Calculated properties

EuPb2Sb2 (No. 164), face: (0 0 1) by r2SCAN+rVV10 => Wulff-averaged surface energy 0.37 J m-2, percentage of total facet area from the dominant form in the equilibrium morphology 48 %, flatness of the equilibrium crystal habit 2.66, elongation of the Wulff shape 1, E_f of a 5 nm nanoparticle -0.397 eV per atom, A({0001})/A_total from the Wulff construction 48 %
lithium metaantimonate (LiSbO3) (No. 148) by r²SCAN => Wulff-averaged surface energy 0.49 J m-2, percentage of total facet area from the dominant form in the equilibrium morphology 63 %, flatness of the equilibrium crystal habit 5.5, elongation of the Wulff shape 1, equilibrium crystal shape (ECS) sphericity Ψ 0.60, E_f of a 5 nm nanoparticle -1.754 eV per atom
YbHCl (No. 129), face: (0 0 1) by r²SCAN => Wulff-averaged surface energy 0.31 J m-2, percentage of total facet area from the dominant form in the equilibrium morphology 65 %, elongation of the Wulff shape 1, A({001})/A_total from the Wulff construction 65 %
B2 FeRh (Pm-3m), face: (1 0 0) by r2SCAN+rVV10 => Wulff-averaged surface energy 2.53 J m-2, flatness of the equilibrium crystal habit 1, elongation of the Wulff shape 1, equilibrium crystal shape (ECS) sphericity Ψ 0.96, E_f of a 5 nm nanoparticle 0.038 eV per atom, A({100})/A_total from the Wulff construction 1 %
RbNdTi2O6 (No. 123) by r²SCAN => Wulff-averaged surface energy 0.52 J m-2, percentage of total facet area from the dominant form in the equilibrium morphology 41 %, flatness of the equilibrium crystal habit 2.35, elongation of the Wulff shape 1, equilibrium crystal shape (ECS) sphericity Ψ 0.81, E_f of a 5 nm nanoparticle -3.181 eV per atom
PbZrW2S6 (No. 176) by r²SCAN => Wulff-averaged surface energy 0.55 J m-2, percentage of total facet area from the dominant form in the equilibrium morphology 55 %, flatness of the equilibrium crystal habit 2.79, elongation of the Wulff shape 1, equilibrium crystal shape (ECS) sphericity Ψ 0.77, E_f of a 5 nm nanoparticle -0.911 eV per atom
TlGaF6 (No. 148) by r²SCAN => Wulff-averaged surface energy 0.67 J m-2, percentage of total facet area from the dominant form in the equilibrium morphology 38 %, flatness of the equilibrium crystal habit 1, elongation of the Wulff shape 1.13, equilibrium crystal shape (ECS) sphericity Ψ 0.94, E_f of a 5 nm nanoparticle -2.370 eV per atom
InSnO3F (No. 84) by r²SCAN => Wulff-averaged surface energy 0.46 J m-2, percentage of total facet area from the dominant form in the equilibrium morphology 79 %, flatness of the equilibrium crystal habit 1, elongation of the Wulff shape 2.65, equilibrium crystal shape (ECS) sphericity Ψ 0.77, E_f of a 5 nm nanoparticle -1.829 eV per atom
EuBeAsF (No. 166) by r²SCAN => Wulff-averaged surface energy 0.41 J m-2, percentage of total facet area from the dominant form in the equilibrium morphology 76 %, flatness of the equilibrium crystal habit 1.1, elongation of the Wulff shape 1, equilibrium crystal shape (ECS) sphericity Ψ 0.84, E_f of a 5 nm nanoparticle -1.919 eV per atom
SrThSb (No. 139), face: (0 0 1) by r2SCAN+rVV10 => Wulff-averaged surface energy 0.78 J m-2, percentage of total facet area from the dominant form in the equilibrium morphology 43 %, flatness of the equilibrium crystal habit 1.78, elongation of the Wulff shape 1, equilibrium crystal shape (ECS) sphericity Ψ 0.86, E_f of a 5 nm nanoparticle -0.674 eV per atom
T2-MgAl2C2, face: (0 0 1) by r²SCAN => Wulff-averaged surface energy 1.58 J m-2, percentage of total facet area from the dominant form in the equilibrium morphology 64 %, flatness of the equilibrium crystal habit 1.24, elongation of the Wulff shape 1, equilibrium crystal shape (ECS) sphericity Ψ 0.87, E_f of a 5 nm nanoparticle -0.034 eV per atom
Y2Ni2I (P-6m2) by r2SCAN+rVV10 => Wulff-averaged surface energy 0.90 J m-2, percentage of total facet area from the dominant form in the equilibrium morphology 44 %, flatness of the equilibrium crystal habit 2.17, elongation of the Wulff shape 1, equilibrium crystal shape (ECS) sphericity Ψ 0.85
Pr2Co2Si2Cl (No. 115) by r²SCAN => Wulff-averaged surface energy 0.86 J m-2, percentage of total facet area from the dominant form in the equilibrium morphology 47 %, flatness of the equilibrium crystal habit 2.4, elongation of the Wulff shape 1, equilibrium crystal shape (ECS) sphericity Ψ 0.82, E_f of a 5 nm nanoparticle -0.888 eV per atom
UMg2Rh2 (No. 139), face: (0 0 1) by r²SCAN => Wulff-averaged surface energy 0.97 J m-2, percentage of total facet area from the dominant form in the equilibrium morphology 37 %, flatness of the equilibrium crystal habit 1.65, elongation of the Wulff shape 1, E_f of a 5 nm nanoparticle -0.326 eV per atom, A({001})/A_total from the Wulff construction 37 %
LiCuO2 (No. 12) by r²SCAN => Wulff-averaged surface energy 0.54 J m-2, percentage of total facet area from the dominant form in the equilibrium morphology 58 %, flatness of the equilibrium crystal habit 2.51, elongation of the Wulff shape 2.03, equilibrium crystal shape (ECS) sphericity Ψ 0.66, E_f of a 5 nm nanoparticle -1.198 eV per atom
TaO(PO4) (P4/n) by r²SCAN => Wulff-averaged surface energy 1.05 J m-2, percentage of total facet area from the dominant form in the equilibrium morphology 51 %, flatness of the equilibrium crystal habit 2.25, elongation of the Wulff shape 1, equilibrium crystal shape (ECS) sphericity Ψ 0.79, E_f of a 5 nm nanoparticle -2.674 eV per atom
NpOSe (No. 129) by r²SCAN => Wulff-averaged surface energy 0.59 J m-2, percentage of total facet area from the dominant form in the equilibrium morphology 64 %, elongation of the Wulff shape 1
CaTaB4 (No. 191) by r²SCAN => Wulff-averaged surface energy 2.09 J m-2, flatness of the equilibrium crystal habit 1.35, elongation of the Wulff shape 1, equilibrium crystal shape (ECS) sphericity Ψ 0.93, E_f of a 5 nm nanoparticle -0.421 eV per atom
AcS (Fm-3m) by r²SCAN => Wulff-averaged surface energy 0.63 J m-2, percentage of total facet area from the dominant form in the equilibrium morphology 98 %, flatness of the equilibrium crystal habit 1, elongation of the Wulff shape 1, E_f of a 5 nm nanoparticle -2.133 eV per atom
BaTaSbO5 (No. 62) by r²SCAN => Wulff-averaged surface energy 0.57 J m-2, percentage of total facet area from the dominant form in the equilibrium morphology 47 %, flatness of the equilibrium crystal habit 1.98, elongation of the Wulff shape 1.15, equilibrium crystal shape (ECS) sphericity Ψ 0.81, E_f of a 5 nm nanoparticle -2.579 eV per atom
scandium orthoniobate (ScNbO4) (No. 88) by r²SCAN => Wulff-averaged surface energy 0.91 J m-2, percentage of total facet area from the dominant form in the equilibrium morphology 75 %, flatness of the equilibrium crystal habit 1, elongation of the Wulff shape 2.14, equilibrium crystal shape (ECS) sphericity Ψ 0.81, E_f of a 5 nm nanoparticle -3.222 eV per atom
Rb2CaHf11N16 (No. 12) by r²SCAN => Wulff-averaged surface energy 0.63 J m-2, percentage of total facet area from the dominant form in the equilibrium morphology 73 %, flatness of the equilibrium crystal habit 5.04, elongation of the Wulff shape 1.1, equilibrium crystal shape (ECS) sphericity Ψ 0.58, E_f of a 5 nm nanoparticle -1.594 eV per atom
hexagonal lanthanum sesquioxide (No. 164) by r²SCAN => Wulff-averaged surface energy 0.79 J m-2, flatness of the equilibrium crystal habit 1.07, elongation of the Wulff shape 1, equilibrium crystal shape (ECS) sphericity Ψ 0.87, E_f of a 5 nm nanoparticle -3.571 eV per atom
gadolinium oxide bromide (GdOBr) (No. 187), face: (0 0 1) by r²SCAN => Wulff-averaged surface energy 0.50 J m-2, percentage of total facet area from the dominant form in the equilibrium morphology 37 %, flatness of the equilibrium crystal habit 2.54, elongation of the Wulff shape 1, E_f of a 5 nm nanoparticle -2.859 eV per atom, A({0001})/A_total from the Wulff construction 37 %